Simulation summary

DFT (PBE) gives the (11-20) facet of strontium disilicide (SrSi2) [R-3m] (3.9 Å thick) (remark: doubtful) a density of states within about 0.2 eV of the Fermi level of 0.288 states/eV per atom.
BLYP gives the (10-10) facet of Rb2LiRhCl6 [P-3m1] (17.9 Å thick) an electron affinity of 3.30 eV.